Computed values

compound; space group; method; remark; result
BaP2HfO6; R-3; LC-ωPBE; -; theoretical lowest direct band-gap energy E_dir 9.117 eV
Hf3TiRh4Si4; Pm; r2SCAN+SOC; doubtful: it includes the strain energy of another functional's geometry; ΔHf -1.09 eV per atom
lanthanum palladium arsenide (LaPd6As); P4/mmm; PBEsol; without LO-TO splitting; top zone-centre optical mode 194 cm⁻¹
ZnGa2GeO6; R3; HSE06; -; theoretical energy gap 4.31 eV
ZrW4Se10; P-3m1; MGGAC; -; theoretical energy gap 0.00 eV
cesium rhodium oxide (Cs4RhO4); C2/m; LDA; doubtful: the gap is so narrow that the bands may be inverted; average electron effective mass 2.97 m₀
intermetallic MnNi5Zn6; Immm; vdW-DF-cx; doubtful: it includes the strain energy of another functional's geometry; ΔHf -0.21 eV per atom
TiGeO4; I-4; HSE06; -; average electron effective mass 2.29 m₀